Simulation summary

Formula; Space group; Case; Method; Remark; Result
carbon substituting for Si at the coincidence-matched interface of Si-terminated CoSi2(111) and bcc Ta(110); -; one solute atom per 1.22 nm², matched at 5:8 surface cells, rotated by 24.7°, Ta strained by 0.5% and -1.5%; r2SCAN; "this method missed its lab check; an idealized interface, with no sites tried inside the Ta; the conductor would break within itself first"; "Rice-Wang strengthening energy per solute atom (positive = strengthening, negative = embrittling), solute remaining on the Ta surface -1.02 eV; W_sep(segregated) − W_sep(clean), solute on the Ta free surface -0.13 J m-2"
the transition state in the aqueous cleavage of the Hf-N bond of Hf(NH2)3-NHHf(NH2)3 (a cluster model of a nitrogen-rich nitride of Hf) by OH⁻; -; "3 further explicit waters, etchant at 1 mol/L, hydrolysis; at this point: Hf-N breaks"; B3LYP-D4/C-PCM; -; abs(ν_imag) 47 1/cm
calcium difluoride; Fm-3m; Ca-site vacancy next to a F self-interstitial, in its lowest form at each charge; DD-r²SCAN; "the supercell may bias an open shell's anisotropy; not checked against measurements"; "lowest eigenvalue of the elastic dipole tensor in charge state -2, with the Fermi level at the VBM (positive for lattice expansion) 9.8 eV; intermediate principal value of the elastic dipole tensor (positive = expansive) for charge state -2, Fermi level at the VBM 14.0 eV; highest principal component of the elastic dipole tensor, P_max (charge state -2, Fermi level at the valence band maximum, positive for expansion of the host) 14.0 eV"
Si3H8(ads) → SiH3SiHSiH3(ads) + H(ads) on MoSi2(112) (tetragonal, Si termination, Br precoverage 6.5 nm⁻²); -; 1.24 nm² cell; harmonic transition-state theory on r²SCAN+rVV10//rev-vdW-DF2; "the same calculation in rev-vdW-DF2 missed its lab check on clean surfaces' barriers; the surface itself rearranges; the layer has a lower arrangement that the search missed; the layer rearranges into a higher form than its reference, and a lower one may exist"; "log10 of the rate constant of the forward reaction in s⁻¹ at 200 °C -0.7; log10 of the rate constant of the forward reaction in s⁻¹ at 300 °C 1.4; log10 of the rate constant of the forward reaction in s⁻¹ at 400 °C 2.9"